DFT results

## ZrGa (space group Cmcm)
RPA on RPBE's orbitals, for r2SCAN's lowest face results
RPA surface energy: 1.75 J/m^2